Calculated properties

At the detailed balance with unit sticking on rev-vdW-DF2 level, SiHI3 on the Si/Ti-terminated C54 TiSi2(131) surface (a < b < c setting) (remark: this method missed its lab check on binding energies; an adsorbate has partly split; some starts fell apart, so it may be short-lived) shows a log₁₀ of the desorption rate coefficient in s⁻¹ at 200 °C of -10.6, a log₁₀ of the desorption rate coefficient in s⁻¹ at 300 °C of -5.9 and a log₁₀ of the desorption rate coefficient in s⁻¹ at 400 °C of -2.6.

According to detailed balance with unit sticking on RPBE//rev-vdW-DF2, NH3(ads) on TiSi(210) (Si-term., b < c < a) (remark: the same calculation in rev-vdW-DF2 missed its lab check on binding energies) has a log₁₀ of the desorption rate coefficient in s⁻¹ at 200 °C of 8.1, a log₁₀ of the desorption rate coefficient in s⁻¹ at 300 °C of 9.3 and a log₁₀ of the desorption rate coefficient in s⁻¹ at 400 °C of 10.1.